Task: estimate the r²SCAN+rVV10 result for Na3DyCl6 [P21/c].
Answer: density ρ 3.04 g/cc and signed distance to the hull of all other phases (positive above) 7 meV atom⁻¹

Q: What does r²SCAN+rVV10 give for Sr2ScO3Cl [P4/nmm]?
A: The density ρ is 4.35 g/cc and the cohesion energy is 5.96 eV atom⁻¹.

Q: What does r²SCAN+rVV10 give for K2CuSb [Cmcm]?
A: The density ρ is 3.45 g/cc, the signed distance to the hull of all other phases (positive above) is 30 meV atom⁻¹ and the cohesion energy is 2.58 eV atom⁻¹.

Task: estimate the r²SCAN result for W2CO2 [P63/mmc].
Answer: density ρ 12.01 g/cc, signed distance to the hull of all other phases (positive above) 28 meV atom⁻¹, cohesion energy 7.15 eV atom⁻¹ and D(E_F) 0.05 per eV per atom

Q: What does r²SCAN+rVV10 give for BaInGeH [P-3m1]?
A: The density ρ is 5.72 g/cc, the signed distance to the hull of all other phases (positive above) is 6 meV atom⁻¹ and the cohesion energy is 3.40 eV atom⁻¹.

Task: estimate the GGA-PBE result for LiS [Fm-3m].
Answer: density ρ 2.06 g/cc, signed distance to the hull of all other phases (positive above) 491 meV atom⁻¹, cohesion energy 2.86 eV atom⁻¹ and D(E_F) 0.94 per eV per atom

Task: estimate the GGA-PBEsol result for NaBaAl4O6N [Pna2_1].
Answer: density ρ 3.87 g/cc

Task: estimate the r²SCAN result for Y5Ni2Tl [I4/mcm].
Answer: density ρ 6.41 g/cc, signed distance to the hull of all other phases (positive above) 28 meV atom⁻¹ and cohesion energy 4.34 eV atom⁻¹

Q: What does r²SCAN give for Ba6Lu2W3O18 [R-3m]?
A: The density ρ is 7.91 g/cc, the signed distance to the hull of all other phases (positive above) is -29 meV atom⁻¹ and the cohesion energy is 6.45 eV atom⁻¹.

Task: estimate the r²SCAN+rVV10 result for TlPd2Se3 [P-3m1].
Answer: density ρ 8.04 g/cc, signed distance to the hull of all other phases (positive above) -49 meV atom⁻¹, cohesion energy 3.67 eV atom⁻¹ and D(E_F) 0.04 per eV per atom

Task: estimate the r²SCAN result for NdNiRuAs2 [P4/nmm].
Answer: density ρ 8.80 g/cc, signed distance to the hull of all other phases (positive above) -15 meV atom⁻¹ and D(E_F) 0.56 per eV per atom

Task: estimate the vdW-DF3-opt2 result for SnGeO2 [P21].
Answer: density ρ 5.26 g/cc and signed distance to the hull of all other phases (positive above) 34 meV atom⁻¹